Crystal & Space group & Method & Remark & Result \\
\hline
HfNb2C3 & P-3m1 & r2SCAN & - & colour CIELAB (L*) 64; colour CIELAB (a*) 8; colour CIELAB (b*) 0.00; colour CIELAB (C*) 8 \\
Ba2In6Sn3 & P-62m & r2SCAN & - & mean Bader charge (Ba) 1.25 e; mean Bader charge (In) -0.06 e; mean Bader charge (Sn) -0.72 e \\
ScZrSn & P4/nmm & r2SCAN & - & absorption of a small sphere in water (400 to 700 nm) 17 μm²/μm³; absorption of a small sphere in water (700 to 1350 nm) 5.1 μm²/μm³ \\
Li4CuI5 & R3m & r²SCAN+rVV10 & - & mean electron mass 0.33 electron masses \\
hexagonal Zr2MnFe3 & No. 194 & r2SCAN & - & electrons per atom (filled shells, Zr 4d) 3.2; band centre from the Fermi level (filled shells, Zr 4d) -2.03 eV; electrons per atom (filled shells, Mn 3d) 5.8; band centre from the Fermi level (filled shells, Mn 3d) -2.08 eV; electrons per atom (filled shells, Fe 3d) 6.8; band centre from the Fermi level (filled shells, Fe 3d) -2.25 eV \\
Rb2SrP2O7 & C2/c & HSE06 & - & computed least direct gap 6.59 eV; computed band gap with spin-orbit coupling 6.59 eV \\
triclinic C18H32N8O6PtS4 & No. 2 & r²SCAN+SOC & - & valence spin splitting 0.00 meV; valence spin splitting coefficient α 0.00 eV Å; conduction spin splitting 0.00 meV; conduction spin splitting coefficient α 0.00 eV Å \\
cubic Ti3TlC & No. 221 & r2SCAN & - & nearest neighbours (Ti–C) 2.12 Å; nearest neighbours (Ti–Tl) 3.00 Å \\
tetragonal LaSc4Al5 & No. 123 & r2SCAN & metallic, and in good metals electrons carry most of the heat & bulk over shear modulus 1.82; longitudinal sound speed 5.90 km/s; transverse sound speed 3.33 km/s; mean sound speed 3.70 km/s; Debye temperature 401 K; minimum lattice thermal conductivity 0.93 W/(m K) \\
monoclinic KAgCo2Cl6 & No. 15 & r²SCAN+U+rVV10 shifted to the HSE06 gap & - & onset of direct absorption at 1 per μm 3.71 eV; computed onset above band gap 0.07 eV; onset of direct absorption at 10 per μm 4.06 eV; direct absorption at 589 nm 0.00 per μm; efficiency of an ideal solar cell 0.5 μm thick by direct absorption 0.5 % \\
tetragonal ZrPd2Zn3 & No. 99 & r2SCAN & - & net moment 0.11 μB per atom \\
MnNpO4 & Cmmm & r²SCAN+U & - & colour CIELAB (L*) 51; colour CIELAB (a*) -1; colour CIELAB (b*) -6; colour CIELAB (C*) 6 \\